{"formula": "bare Si(100), with buckled dimers (p(2×2))", "case": "band of the Si-N stretch of N bonded to two C and Si (mixed with the motion of the slab's own bonds; one mode per cell) at the reacting site after the step Hf(NEtMe)4 → Hf(NEtMe)3* + NEtMe*, 1.2 nm² cell", "xc": "r2SCAN+rVV10", "remark": "not checked against measurements; this method's intensities are noisy on Si and Ge, and weak ones by twofold or more; the product may have lower forms", "per-cell infrared absorption intensity for light polarized normal to the surface [km/mol]": 3.0}
{"formula": "OH-terminated α-cristobalite SiO₂(101) with 4.9 single Si-OH groups per nm²", "case": "band of the rock of CH3 bonded to N (the 4th highest in wavenumber of 5 such; 4 modes per cell) at the reacting site after the step O-H* + SiMe2(NMe2)2 → O-SiMe(NMe2)2* + CH4, in-plane cell area of 1.6 nm²", "xc": "PBEsol", "remark": "not checked against measurements; the product may have lower forms", "per-cell infrared absorption intensity for light polarized normal to the surface [km/mol]": 7.5}